Q: What does HSE06-D3(BJ)//r2SCAN+rVV10 with a ωB97M-V cluster correction give for the etch step (*Si)GeCl3 + Cl(g) → *Si• + GeCl4(g) (Cl• breaking the last Ge-Si back bond, from the Ge side; once the site has reacted with 2 Cl2; Ge in place of the reacting Si atom) on Cl-terminated Si(100)-(2×1), one Cl per dimer atom (surface unit cell of 1.18 nm²) (remark: r2SCAN+rVV10 missed its lab check on barriers; a lower path may exist; includes the strain of a crowded layer; semilocal DFT tends to lower or remove radicals' barriers)?
A: The activation barrier (from the adsorbed state) is 0.58 eV.

Q: What does HSE06-D3(BJ)//r2SCAN+rVV10 give for the reaction O-H* + SiMe2(nBu)(NMe2) → O-SiMe2(nBu)* + HNMe2 (SiMe2(nBu)(NMe2) = butyl(dimethylamino)dimethylsilane) on methylated amorphous SiO2 (a model of SiOCH), with 2.8 Si-CH3 and 1.4 OH per nm² (1.45 nm² cell) (remark: r2SCAN+rVV10 missed its lab check on barriers; one patch of a glass that a learned potential made; the slab may have a lower form)?
A: The activation barrier (from the adsorbed state) is 0.61 eV and the transition-state energy (relative to the separated reactants) is -0.53 eV.

Q: What does optB88-vdW//r2SCAN+rVV10 give for the reaction MoOF4 → MoOF3* + F* on amorphous Si<sub>3</sub>N<sub>4</sub> with surface densities of 4.3 NH<sub>2</sub> and 4.3 NH per nm² (1.16 nm² surface unit cell) (remark: r2SCAN+rVV10 missed its lab check on barriers; an electron probably moves on adsorption; its edge-sharing tetrahedra may be unusually reactive; one patch of a glass that a learned potential made; the slab has a lower form)?
A: The activation barrier (from the adsorbed state) is 1.10 eV.

Task: estimate the HSE06-D3(BJ)//r2SCAN+rVV10 result for the etch step Cl2(g) → Cl (held as an anion, near the surface but with no covalent bond to it) + Cl (on the site's own Si and its neighbour Ge), with the surface's Si-Ge parted (the first reaction of Cl2 near the Si-Ge back bond of (*Ge)(*GeCl)(*Si)SiCl) on Si<sub>0.5</sub>Ge<sub>0.5</sub>(100)-(2×1) slab with every dimer atom bonded to a single Cl (surface unit cell of 1.22 nm²) (remark: r2SCAN+rVV10 missed its lab check on barriers; another bond may react more easily; one random arrangement of the alloy).
Answer: activation barrier (from the adsorbed state) 0.69 eV, transition-state energy (relative to the separated reactants) 0.48 eV, reverse barrier 0.52 eV and overall barrier (largest rise from any state to a later one) 0.69 eV

Q: What does optB88-vdW//r2SCAN+rVV10 give for the reaction O-H* + SiMe(NMe2)3 → O-SiMe(NMe2)2* + HNMe2 (SiMe(NMe2)3 = tris(dimethylamino)(methyl)silane) on a-Al<sub>2</sub>O<sub>3</sub> slab with 7.2 surface OH per nm² (1.11 nm² surface unit cell) (remark: r2SCAN+rVV10 missed its lab check on barriers; a higher saddle may lie on the way; one patch of a glass that a learned potential made; the slab has a lower form)?
A: The activation barrier (from the adsorbed state) is 0.74 eV and the transition-state energy (relative to the separated reactants) is -0.56 eV.